{"formula": "m-HfO2", "case": "substitutional Cu on the Hf site, charge -2, spin 1/2, about C1 symmetry, nucleus: O with 1 Cu at 1.93 Å and 2 Hf at 2.01 to 2.08 Å, 1.93 Å from the atom with the most spin", "xc": "DD-PBE0 on HSE06 geometries", "¹⁷O A_iso [MHz]": -46.4, "uniaxial hyperfine constant b of the oxygen-17 nucleus (A∥ = a + 2b) [MHz]": -12.2, "C_Q(¹⁷O) [MHz]": -2.23, "∫(ρ↑ − ρ↓) dV over the atom's Voronoi cell [electrons]": 0.069}
{"formula": "alpha-quartz SiO2", "sg": "P3_221, trigonal", "case": "F–F defect pair (F_O–F_i), charge -1, spin 1/2, about C1 symmetry, nucleus: O with 2 Si at 1.59 to 1.69 Å, 3.95 Å from the atom with the most spin", "xc": "DD-PBE0 on HSE06 geometries", "remark": "this charge is never the stable one", "¹⁷O A_iso [MHz]": -4.63, "uniaxial hyperfine constant b of the oxygen-17 nucleus (A∥ = a + 2b) [MHz]": -1.08, "C_Q(¹⁷O) [MHz]": -5.63, "∫(ρ↑ − ρ↓) dV over the atom's Voronoi cell [electrons]": 0.008}